| Compound | Space group | Functional | Remark | Highest-frequency Γ mode without LO–TO splitting [cm^-1] |
|---|---|---|---|---|
| CaBiO2Br | Cmcm | HSE06 hybrid DFT | without LO-TO splitting | 575 |
| Ca2Nb2O7 | P21 | r2SCAN meta-GGA | without LO-TO splitting | 874 |
| Cu2CoRhO4 | C2/m | r2SCAN meta-GGA | without LO-TO splitting | 704 |
| CuIn3I4 | I-43m | r2SCAN+rVV10 | without LO-TO splitting | 111 |